Calculated properties

[r2SCAN] V3WMn2 (P4/mmm): wavelength at the reflectance minimum = 480 nm, reflectance at the dip = 52 %
[r2SCAN] SrAgGa3 (I-4m2): wavelength at the reflectance minimum = 670 nm, reflectance at the dip = 48 %
[r2SCAN] Pt2Ga2Al (P-3m1): wavelength at the reflectance minimum = 660 nm, reflectance at the dip = 42 %
[r2SCAN] PdSnSe (P2_13): wavelength at the reflectance minimum = 690 nm, reflectance at the dip = 48 %
[r2SCAN] ordered Hf0.75Zr0.25Pt3 (P4/mmm): wavelength at the reflectance minimum = 530 nm, reflectance at the dip = 52 %
[r2SCAN] CsCl-type LaZn (Pm-3m): wavelength at the reflectance minimum = 630 nm, reflectance at the dip = 58 %
[r2SCAN] V6Mo5Pd (Immm): wavelength at the reflectance minimum = 390 nm, reflectance at the dip = 57 %
[r2SCAN] SrYMg4 (F-43m): wavelength at the reflectance minimum = 520 nm, reflectance at the dip = 38 %
[r2SCAN] ScAlSi (Pnma): wavelength at the reflectance minimum = 480 nm, reflectance at the dip = 51 %
[r2SCAN] LaPt4Sn (F-43m): wavelength at the reflectance minimum = 670 nm, reflectance at the dip = 50 %
[r²SCAN+rVV10] La6Rh2IrTe3 (C2/m): wavelength at the reflectance minimum = 690 nm, reflectance at the dip = 31 %
[r2SCAN] YZrIr (P-62m): wavelength at the reflectance minimum = 520 nm, reflectance at the dip = 40 %
[r2SCAN] Sr2InSi2 (Cmmm): wavelength at the reflectance minimum = 550 nm, reflectance at the dip = 36 %
[r2SCAN] ScHf2Al6 (P6/mmm): wavelength at the reflectance minimum = 550 nm, reflectance at the dip = 47 %
[r2SCAN] Ca2MgGaN (P4/mmm): wavelength at the reflectance minimum = 520 nm, reflectance at the dip = 26 %
[r2SCAN] TiRh2 (Pnma): wavelength at the reflectance minimum = 540 nm, reflectance at the dip = 55 %
[r2SCAN] La2MgIr3As4 (P-4m2): wavelength at the reflectance minimum = 520 nm, reflectance at the dip = 35 %
[r2SCAN] Zr5TiRh6 (C2/m): wavelength at the reflectance minimum = 420 nm, reflectance at the dip = 45 %
[r2SCAN] LaCuAuIn (F-43m): wavelength at the reflectance minimum = 420 nm, reflectance at the dip = 32 %
[r2SCAN] CrMn2 (P-3m1): wavelength at the reflectance minimum = 600 nm, reflectance at the dip = 25 %
[r2SCAN] TiWRe (Cmcm): wavelength at the reflectance minimum = 400 nm, reflectance at the dip = 52 %
[r2SCAN] Sr2Co4GaSi3 (P4mm): wavelength at the reflectance minimum = 600 nm, reflectance at the dip = 39 %
[r2SCAN] Sc2PdZn6 (C2/m): wavelength at the reflectance minimum = 420 nm, reflectance at the dip = 46 %
[r2SCAN] Ba2Ag4AuZn3 (P-4m2): wavelength at the reflectance minimum = 690 nm, reflectance at the dip = 63 %